DFT results

r2SCAN meta-GGA gives the Σ67 (776)[1-10] symmetric tilt grain boundary in bcc W (remark: not checked against measurements) a work of separation relative to the crystal's relaxed free surfaces of 5.07 J m⁻² and a W_sep (perfect crystal, cleaved on the boundary planes) of 7.80 J m⁻².
r2SCAN meta-GGA predicts that the Σ19 (116)[1-10] symmetric tilt grain boundary in diamond-cubic Si (remark: not checked against measurements; a lower structure may exist; may depend on the cell's size) has a work of separation relative to the crystal's relaxed free surfaces of 2.91 J m⁻².
r2SCAN meta-GGA gives Σ3 (77-5)/(-1 -1 11)[1-10] asymmetric tilt grain boundary in fcc Al (remark: not checked against measurements) a work of separation relative to the crystal's relaxed free surfaces of 1.60 J m⁻² and a W_sep (perfect crystal, cleaved on the boundary planes) of 2.10 J m⁻².
r2SCAN meta-GGA gives the Σ65 (11 3 0)[001] symmetric tilt grain boundary in bcc Ta (remark: not checked against measurements) a work of separation relative to the crystal's relaxed free surfaces of 3.99 J m⁻² and a W_sep (perfect crystal, cleaved on the boundary planes) of 5.52 J m⁻².